First-principles data

gas-phase dissociative ionization e⁻ + GaCl2(dmp) → GaCl(dmp)⁺ + Cl + 2 e⁻, dmp: 3-dimethylaminopropyl by ωB97M-V//ωB97X-D3(BJ) (remark: not checked against measurements) => thermodynamic threshold (T = 0 K) 10.22 eV
gas-phase reaction NbH(NMe2)4 → Nb(NMe2)3 + HNMe2 by CCSD(T)//PBE0-D3(BJ) (remark: not checked against measurements; the saddle lies below the separated products; the products need a change of spin) => enthalpy of activation at 298 K (one step) 151.0 kJ mol⁻¹
beta-Si3N4, interstitial Ag atom (Ag_i), in the lowest form on its migration path by PBEsol (remark: not checked against measurements) => relaxation volume in charge state 0 4.5 Å³
a free-standing (001) film of 6 cation layers cut from polar orthorhombic (Pca21) Hf0.5Zr0.5O2, polar axis c, Hf and Zr in alternate planes, with 1 × (NH2⁻ added on the positive face and H⁺ added on the negative face) per 26 Å² cell by r²SCAN on r²SCAN+rVV10 geometries (remark: not checked against measurements; sensitive to the arrangement of H) => difference in vacuum energy level, positively poled face minus negatively poled face -1.24 eV